amorphous In-Ga-Zn oxide (In:Ga:Zn = 2:3:1), Ga atom (bonded to 5 O; 3.80 Å from the defect) at interstitial H (charge -1; as H on metal; nearest metals Zn at 1.6 Å, Ga at 2.6 Å, Ga at 2.7 Å, Ga at 3.1 Å and Ga at 3.1 Å) by r2SCAN (remark: such values missed their lab check; a learned potential made the glass; usually not the lowest form at this charge) -> quadrupole coupling C_Q of ⁷¹Ga -20.2 MHz, field-gradient asymmetry η 0.57
Pt_2 on clean α-Al2O3(0001), lowest flat-lying form by r2SCAN+rVV10 (remark: the flat form isn't level) -> shortest Pt-Pt distance within the cluster 2.40 Å, shortest distance to a surface O atom 2.17 Å, net Bader charge on the cluster -0.34 e, net Hirshfeld spin moment on the cluster 1.7 μB, adhesion energy against the free cluster frozen in this shape (positive if bound) 3.27 eV
the gas-phase reaction CH3NHCN → CH2NCN + H2 by PBE0-D3(BJ) -> magnitude of the transition state's imaginary frequency 1759 cm-1, C-H distance in the transition state (breaking bond) 1.364 Å, N-H distance in the transition state (breaking bond) 1.549 Å, H-H distance in the transition state (forming bond) 0.975 Å
the gas-phase silylation ZnCl2 + Si2H6 → Zn(SiH3)Cl + SiH3Cl by ωB97X-D3(BJ) -> Zn-Si distance (new bond in the first product) 2.34 Å, Zn-Si Mayer bond order (new bond in the first product) 0.98, Hirshfeld charge on the Zn in the first product 0.42 e, Si-Cl distance (new bond in the second product) 2.05 Å, Si-Cl Mayer bond order (new bond in the second product) 1.13, Hirshfeld charge on the Si in the second product 0.34 e